Calculated properties

- surface reaction NH3* + O* → NH2* + OH* on an Al/Cu-terminated η2-CuAl(001) slab in the b < c < a axis setting: rev-vdW-DF2 N-H distance in the transition state (breaking bond) 1.44 Å, H-O distance in the transition state (forming bond) 1.14 Å, magnitude of the transition state's imaginary frequency (rigid slab) 413 cm-1, net Bader charge on the adsorbate in the transition state -1.71 e, zero-point correction to the forward barrier -0.12 eV
- the reaction N2H4* → NH2NH* + H* on Ru(0001) precovered with 2.0 CH2CHCHCH2 per nm², 1.02 nm² cell: rev-vdW-DF2 N-H distance in the transition state (breaking bond) 1.48 Å, magnitude of the transition state's imaginary frequency (rigid slab) 1226 cm-1, net Bader charge on the adsorbate in the transition state -0.22 e, zero-point correction to the forward barrier -0.26 eV
- splitting of surface-bound N2H4 into surface-bound NH2NH and H on the iridium (111) surface already carrying 1.9 ethylcyclopentadienyl ligands per square nanometer, 1.61 nm² of surface per periodic cell: rev-vdW-DF2 N-H distance in the transition state (breaking bond) 1.43 Å, magnitude of the transition state's imaginary frequency (rigid slab) 1130 cm-1, net Bader charge on the adsorbate in the transition state 0.01 e, zero-point correction to the forward barrier -0.19 eV
- surface reaction Mo((CH3)3CN)2(NH3)* → Mo((CH3)3CN)2(NH2)* + H* on β-Mo2N(001) with mixed Mo/N termination: rev-vdW-DF2 (remark: the program warned about an electronic state) N-H distance in the transition state (breaking bond) 1.34 Å, magnitude of the transition state's imaginary frequency (rigid slab) 1134 cm-1, net Bader charge on the adsorbate in the transition state -0.84 e, zero-point correction to the forward barrier -0.16 eV
- elementary step CHCNH* → CHCN* + H* at the Co/Si-terminated (110) surface of CoSi2: rev-vdW-DF2 N-H distance in the transition state (breaking bond) 1.45 Å, magnitude of the transition state's imaginary frequency (rigid slab) 1159 cm-1, net Bader charge on the adsorbate in the transition state -1.77 e, zero-point correction to the forward barrier -0.21 eV